Relaxed structures from a DFT study of an N vacancy near the interface of SiO2 on the polar faces of Al0.25Ga0.75N

They can include metastable forms and reference structures, such as a clean host or a free molecule. Learned potentials proposed many of the starting structures, and made any amorphous part.

A periodic cell (Al20Ga59H6N74O73Si33, net moment 1 μB), relaxed in HSE06:
265
Lattice="11.4786 0 0 -0.4415 11.4701 0 0.8757 -0.6175 24.9292" pbc="T T T"
N 8.437 7.212 0.481
N 2.302 8.829 0.475
N 4.596 10.993 0.62
N 9.387 4.178 0.679
N 6.224 4.908 0.738
N 3.32 5.77 0.704
N 0.148 6.456 0.704
N 1.036 3.412 0.84
N 10.744 9.575 0.835
N 1.866 0.415 0.872
N 10.364 1.154 0.922
N 7.203 1.903 0.851
N 4.126 2.69 0.941
N 7.777 10.325 0.853
O 5.444 7.941 1.025
Ga 8.009 5.422 1.246
Ga 10.276 7.723 1.224
Ga 6.752 0.079 1.318
Ga 3.743 0.829 1.303
Ga 11.144 4.707 1.335
Ga 1.91 7.034 1.28
Ga 4.071 9.285 1.268
Al 1.045 10.068 1.287
Ga 8.989 2.404 1.392
Ga 2.8 3.998 1.399
Al 5.033 6.206 1.383
Ga 7.245 8.534 1.367
Al 9.48 10.874 1.432
Al 0.59 1.668 1.452
Ga 5.896 3.178 1.492
N 8.025 5.46 3.236
N 10.265 7.727 3.204
N 1.092 9.986 3.202
N 6.765 0.093 3.288
N 3.717 0.861 3.284
N 0.62 1.655 3.314
N 8.962 2.413 3.336
N 2.803 4.009 3.339
N 11.16 4.697 3.278
N 5 6.209 3.291
N 1.963 7.014 3.26
N 7.172 8.499 3.296
N 4.086 9.225 3.261
N 9.44 10.807 3.304
N 5.902 3.21 3.404
Ga 1.943 0.335 3.869
Ga 10.317 1.137 3.917
Ga 4.113 2.661 3.932
Ga 1.028 3.447 3.932
Ga 9.381 4.215 3.915
Al 6.311 4.977 3.921
Al 3.259 5.752 3.909
Ga 0.155 6.487 3.87
Ga 8.513 7.225 3.905
Al 5.418 7.987 3.858
Al 2.369 8.761 3.896
Ga 10.771 9.509 3.857
Ga 7.654 10.296 3.921
Ga 4.566 11.026 3.914
Ga 7.198 1.873 3.955
N 1.93 0.344 5.816
N 6.321 4.974 5.815
N 3.225 5.759 5.811
N 0.178 6.456 5.844
N 5.411 8.027 5.777
N 2.391 8.74 5.819
N 10.765 9.516 5.805
N 10.312 1.119 5.853
N 7.184 1.843 5.894
N 4.106 2.654 5.875
N 0.991 3.45 5.864
N 9.434 4.218 5.862
N 8.52 7.247 5.853
N 7.617 10.318 5.875
N 4.591 11.013 5.882
Ga 8.973 2.401 6.445
Ga 2.775 3.962 6.448
Al 11.177 4.699 6.442
Al 1.92 6.982 6.42
Al 4.137 9.256 6.44
Ga 1.046 10.037 6.447
Ga 9.425 10.788 6.439
Al 6.757 0.093 6.478
Ga 3.692 0.846 6.467
Ga 0.609 1.629 6.457
Ga 5.889 3.189 6.479
Ga 8.074 5.464 6.513
Ga 5.007 6.25 6.494
Ga 10.298 7.747 6.455
Ga 7.168 8.511 6.488
N 11.177 4.668 8.326
N 1.925 6.96 8.324
N 6.754 0.11 8.374
N 3.666 0.887 8.425
N 0.643 1.581 8.402
N 8.971 2.386 8.365
N 5.859 3.228 8.435
N 2.806 3.919 8.383
N 10.272 7.772 8.4
N 4.174 9.232 8.357
N 1.059 10.095 8.412
N 9.434 10.77 8.375
N 8.03 5.443 8.464
N 5.057 6.246 8.49
N 7.129 8.482 8.455
Al 4.112 2.677 8.932
Ga 0.111 6.462 8.929
Ga 2.377 8.763 8.902
Al 1.948 0.371 9.028
Ga 10.304 1.104 8.959
Ga 7.202 1.911 9.014
Ga 1.028 3.392 9.023
Ga 9.411 4.165 9.008
Ga 3.275 5.683 9.022
Ga 7.652 10.284 8.988
Ga 4.556 11.04 9.012
Al 6.315 4.951 9.13
Ga 8.508 7.239 9.095
Al 5.418 8.007 9.142
Ga 10.769 9.538 9.062
N 4.083 2.723 10.772
N 2.354 8.69 10.84
N 10.296 1.117 10.862
N 9.43 4.104 10.918
N 0.15 6.486 10.852
N 7.688 10.291 10.905
N 1.982 0.384 10.98
N 7.25 1.913 10.963
N 0.989 3.309 10.968
N 3.2 5.722 11.008
N 8.53 7.239 11.036
N 4.525 11.019 11.005
N 6.311 4.929 11.093
N 5.338 8.076 11.137
N 10.817 9.577 11.061
Al 1.871 6.952 11.155
Ga 6.788 0.111 11.506
Ga 3.79 0.992 11.466
Al 0.543 1.541 11.537
Al 9.019 2.368 11.538
Ga 11.194 4.671 11.51
Ga 1.164 10.046 11.536
Ga 9.426 10.832 11.523
Ga 5.817 3.079 11.575
Ga 2.743 3.891 11.642
Ga 8.159 5.404 11.657
Ga 10.326 7.735 11.726
Ga 7.215 8.54 11.668
Al 3.936 9.33 11.652
Ga 4.97 6.213 11.795
O 5.083 2.005 13.036
O 2.703 9.7 13.112
O 11.717 0.955 13.154
O 9.317 2.137 13.229
H 2.795 3.779 13.166
O 11.382 5.138 13.246
H 10.542 7.847 13.244
O 6.939 -0.077 13.275
O 8.698 5.248 13.372
O 7.541 8.917 13.432
O 4.976 6.034 13.624
O 9.09 11.045 13.7
Si 10.303 1.086 13.932
Si 7.512 10.409 14.014
Si 10.086 5.228 14.182
Si 5.215 2.268 14.647
O 3.286 7.674 14.666
Si 3.023 9.254 14.69
O 6.389 3.406 14.794
O 4.407 10.028 14.92
Si 4.152 6.335 14.975
O 3.746 2.699 15.171
O 10.179 3.996 15.219
O 10.096 6.539 15.171
O 3.017 5.204 15.264
O 5.624 1.001 15.549
O 10.637 1.452 15.468
O 6.948 10.474 15.539
O 1.171 3.216 15.697
Si 2.702 3.728 15.847
O 1.904 9.521 15.832
Si 5.402 10.904 15.839
O 7.764 5.571 15.906
Si 11.081 2.938 16.003
Si 7.135 4.058 16.083
O 5.066 6.549 16.339
Si 8.959 6.649 16.293
O 8.654 8.245 16.538
O 8.154 2.997 16.746
O 10.944 9.617 16.665
O 5.947 4.248 17.172
Si 0.993 9.36 17.179
O 4.949 10.542 17.338
O 2.969 3.769 17.42
Si 9.492 9.369 17.364
O 10.637 3.031 17.57
O 8.632 10.721 17.641
Si 5.605 5.745 17.675
O 9.481 6.159 17.746
O 1.106 7.91 17.948
Si 9.086 2.949 18.079
O 1.457 10.512 18.242
O 6.935 6.261 18.501
O 4.403 5.619 18.737
Si 3.157 4.579 18.782
O 8.888 1.572 18.876
Si 8.447 5.763 18.927
O 9.897 8.9 18.863
Si 4.96 10.994 18.885
Si 8.492 0.02 18.967
O 1.856 5.511 19.038
O 4.514 0.87 19.058
O 8.607 4.151 19.072
O 6.923 -0.102 19.194
Si 1.4 7.037 19.314
Si 1.709 -0.382 19.758
O 3.463 3.397 19.834
O 4.455 9.718 19.775
O 2.151 1.157 19.962
Si 3.647 1.811 20.074
O 2.623 7.79 20.058
Si 9.982 9.838 20.19
O 11.212 10.874 20.175
O 8.919 6.492 20.285
O 11.588 6.866 20.304
O 8.686 10.777 20.277
Si 3.282 9.107 20.714
O 2.151 10.246 20.815
Si 10.19 7.122 21.073
O 10.076 8.719 21.328
O 4.435 1.759 21.473
O 5.801 -0.408 22.176
O 3.697 8.686 22.246
Si 5.305 1.04 22.622
O 10.045 6.494 22.589
Si 6.06 7.439 22.893
O 5.392 4.325 23.171
O 1.597 7.323 23.239
O 11.474 4.319 23.283
O 2.804 4.771 23.347
O 6.43 1.953 23.353
O 10.202 1.962 23.374
O 8.761 4.16 23.396
O 7.297 6.378 23.384
Ga 5.991 9.911 23.436
O 1.549 0.851 23.5
O 4.673 6.761 23.543
O 8.644 8.373 23.523
Si 2.75 8.366 23.574
O 10.268 10.403 23.616
O 7.613 10.795 23.594
O 4.136 0.639 23.747
Ga 6.997 3.729 23.709
Ga 1.215 5.586 23.681
Si 8.865 6.785 23.672
O 2.048 9.846 23.686
Si 10.197 3.507 23.792
Si 4.253 5.19 23.832
Ga 11.275 0.627 23.875
Si 2.727 -0.067 24.043
Si 8.821 9.873 24.015
H 1.936 2.769 24.746
H 11.578 9.052 24.744
H 8.011 1.26 24.757
H 5.095 2.095 24.856

A periodic cell (Al20Ga59H6N74O73Si33, charge -1), relaxed in HSE06:
265
Lattice="11.4786 0 0 -0.4415 11.4701 0 0.8757 -0.6175 24.9292" pbc="T T T"
N 8.449 7.218 0.487
N 2.368 8.754 0.593
N 9.403 4.17 0.684
N 3.338 5.769 0.739
N 0.166 6.441 0.741
N 6.234 4.913 0.751
N 10.776 9.561 0.832
N 4.593 11.006 0.815
N 1.905 0.399 0.889
N 10.401 1.15 0.928
N 7.222 1.899 0.857
N 1.057 3.397 0.851
N 7.786 10.341 0.87
N 4.138 2.675 0.959
O 5.469 7.935 1.069
Ga 8.026 5.424 1.24
Ga 10.294 7.716 1.228
Al 1.104 10.03 1.242
Ga 6.747 0.076 1.341
Ga 11.16 4.691 1.347
Ga 1.928 7.021 1.348
Ga 4.101 9.284 1.316
Ga 3.764 0.815 1.373
Ga 9.012 2.39 1.386
Ga 2.823 3.989 1.408
Al 5.052 6.212 1.402
Ga 7.254 8.544 1.37
Al 9.508 10.863 1.419
Al 0.631 1.645 1.454
Ga 5.912 3.173 1.488
N 8.044 5.456 3.243
N 10.283 7.72 3.218
N 1.113 9.976 3.21
N 6.799 0.096 3.332
N 0.64 1.647 3.324
N 8.982 2.408 3.34
N 11.176 4.685 3.295
N 5.017 6.201 3.318
N 1.974 6.995 3.32
N 7.194 8.499 3.312
N 4.11 9.206 3.335
N 9.465 10.8 3.303
N 3.722 0.87 3.354
N 5.92 3.206 3.411
N 2.821 4.005 3.357
Ga 1.953 0.318 3.881
Ga 10.336 1.129 3.912
Ga 1.047 3.436 3.938
Ga 9.396 4.208 3.916
Al 6.33 4.97 3.925
Al 3.277 5.743 3.933
Ga 0.165 6.476 3.886
Ga 8.53 7.223 3.908
Al 5.441 7.981 3.878
Al 2.386 8.754 3.915
Ga 10.799 9.505 3.852
Ga 7.68 10.294 3.927
Ga 4.588 11.02 3.914
Ga 7.219 1.872 3.964
Ga 4.131 2.662 3.953
N 1.938 0.337 5.838
N 6.34 4.968 5.827
N 3.243 5.752 5.838
N 5.434 8.016 5.803
N 2.4 8.734 5.848
N 10.779 9.511 5.813
N 10.326 1.114 5.859
N 7.2 1.844 5.91
N 4.123 2.656 5.902
N 1.004 3.444 5.878
N 9.449 4.212 5.871
N 0.187 6.448 5.867
N 8.536 7.24 5.864
N 7.638 10.312 5.893
N 4.608 11.011 5.904
Ga 8.989 2.396 6.449
Al 11.189 4.691 6.449
Al 1.932 6.976 6.429
Al 4.154 9.252 6.439
Ga 9.443 10.783 6.444
Al 6.773 0.089 6.478
Ga 3.706 0.839 6.466
Ga 0.622 1.623 6.463
Ga 5.907 3.186 6.488
Ga 2.787 3.956 6.459
Ga 8.091 5.46 6.517
Ga 5.026 6.244 6.502
Ga 10.311 7.744 6.46
Ga 7.187 8.507 6.496
Ga 1.056 10.031 6.455
N 11.187 4.661 8.338
N 1.934 6.954 8.339
N 6.768 0.108 8.383
N 3.675 0.882 8.435
N 0.652 1.578 8.413
N 8.984 2.383 8.374
N 5.872 3.227 8.448
N 2.812 3.915 8.397
N 10.282 7.769 8.411
N 4.187 9.227 8.365
N 1.068 10.091 8.425
N 9.448 10.767 8.387
N 8.042 5.44 8.475
N 5.07 6.242 8.503
N 7.143 8.479 8.468
Al 4.121 2.673 8.931
Ga 0.118 6.457 8.932
Ga 2.389 8.761 8.898
Al 1.956 0.367 9.032
Ga 10.315 1.101 8.964
Ga 7.214 1.908 9.014
Ga 1.036 3.387 9.032
Ga 9.421 4.161 9.014
Ga 3.287 5.678 9.025
Ga 7.665 10.281 8.991
Ga 4.567 11.037 9.006
Al 6.326 4.949 9.135
Ga 8.519 7.237 9.101
Al 5.43 8.004 9.144
Ga 10.783 9.534 9.07
N 4.087 2.722 10.771
N 2.364 8.686 10.837
N 10.301 1.115 10.87
N 9.437 4.102 10.928
N 0.157 6.482 10.859
N 7.697 10.29 10.913
N 1.985 0.381 10.988
N 7.257 1.913 10.966
N 0.993 3.305 10.981
N 3.208 5.719 11.012
N 8.538 7.239 11.044
N 4.532 11.018 11.007
N 6.316 4.93 11.101
Al 1.881 6.95 11.139
N 5.346 8.075 11.144
N 10.829 9.574 11.074
Ga 6.795 0.111 11.505
Ga 3.792 0.989 11.453
Al 0.548 1.535 11.547
Al 9.023 2.365 11.543
Ga 11.2 4.67 11.518
Ga 9.436 10.829 11.52
Ga 5.822 3.079 11.569
Ga 2.75 3.889 11.643
Al 3.942 9.328 11.64
Ga 1.178 10.041 11.557
Ga 8.164 5.404 11.657
Ga 10.336 7.733 11.732
Ga 7.222 8.54 11.674
Ga 4.972 6.214 11.799
O 5.084 2.019 13.03
O 2.659 9.711 13.097
O 11.711 0.947 13.165
O 9.315 2.134 13.235
H 2.802 3.785 13.168
O 6.94 -0.067 13.275
O 11.377 5.142 13.256
H 10.544 7.844 13.251
O 8.692 5.254 13.376
O 7.529 8.921 13.442
O 4.961 6.049 13.631
O 9.08 11.044 13.732
Si 10.297 1.081 13.943
Si 7.497 10.413 14.025
Si 10.078 5.237 14.186
Si 5.205 2.296 14.635
O 3.274 7.699 14.661
Si 2.991 9.276 14.676
O 6.374 3.438 14.783
O 4.368 10.072 14.877
Si 4.132 6.355 14.976
O 3.732 2.722 15.154
O 10.164 4.003 15.221
O 10.084 6.547 15.176
O 2.993 5.226 15.264
O 5.622 1.033 15.533
O 10.632 1.461 15.476
O 6.903 10.473 15.541
O 1.155 3.231 15.694
Si 2.688 3.744 15.841
O 1.873 9.542 15.815
Si 5.36 10.932 15.819
O 7.742 5.592 15.894
Si 11.067 2.949 16.007
Si 7.114 4.082 16.078
O 5.039 6.568 16.344
Si 8.937 6.664 16.289
O 8.626 8.26 16.517
O 10.908 9.64 16.621
O 8.135 3.02 16.739
O 5.923 4.266 17.163
Si 0.948 9.374 17.154
Si 9.466 9.391 17.335
O 4.851 10.596 17.302
O 2.963 3.768 17.411
O 10.617 3.049 17.571
O 8.616 10.749 17.603
Si 5.572 5.757 17.68
O 9.449 6.176 17.744
O 1.035 7.91 17.895
Si 9.064 2.967 18.076
O 1.401 10.519 18.226
O 6.906 6.273 18.492
O 4.365 5.622 18.732
Si 3.113 4.59 18.774
O 9.871 8.921 18.832
Si 5.345 -0.429 18.854
Si 8.456 0.035 18.929
O 8.867 1.585 18.863
Si 8.415 5.78 18.929
O 1.801 5.519 18.981
O 6.884 -0.082 19.099
O 4.49 0.931 19.069
O 8.58 4.167 19.067
Si 1.345 7.047 19.266
Si 1.657 -0.376 19.748
O 4.386 9.758 19.707
O 3.384 3.42 19.843
O 2.11 1.159 19.949
O 2.582 7.804 19.96
Si 3.595 1.835 20.097
O 11.15 10.907 20.148
Si 9.937 9.852 20.166
O 8.621 10.768 20.239
O 8.894 6.507 20.279
O 11.551 6.883 20.278
Si 3.236 9.107 20.654
O 2.082 10.227 20.791
Si 10.163 7.135 21.074
O 10.04 8.736 21.303
O 4.348 1.8 21.51
O 5.92 -0.276 21.983
O 3.728 8.676 22.119
Si 6.041 7.204 22.456
Si 5.32 1.067 22.586
O 10.024 6.515 22.585
Ga 6.102 9.793 23.019
O 5.429 4.556 23.169
O 6.365 2.063 23.332
O 11.464 4.356 23.285
O 1.721 7.264 23.255
O 10.314 1.954 23.371
O 8.77 4.098 23.392
O 2.797 4.657 23.434
O 7.302 6.381 23.386
O 1.632 0.664 23.46
O 8.655 8.401 23.541
O 4.422 6.881 23.553
Si 3.033 8.154 23.571
O 10.271 10.399 23.645
O 7.606 10.816 23.575
O 4.232 0.545 23.73
Ga 6.982 3.806 23.711
Ga 1.241 5.574 23.712
Si 8.844 6.818 23.678
Si 10.219 3.495 23.794
O 2.31 9.688 23.805
Ga 11.357 0.595 23.88
Si 4.201 5.247 23.877
Si 8.805 9.903 24.033
Si 2.841 -0.192 24.051
H 11.617 9.018 24.739
H 8.026 1.241 24.764
H 1.977 2.782 24.757
H 5.104 2.047 24.873
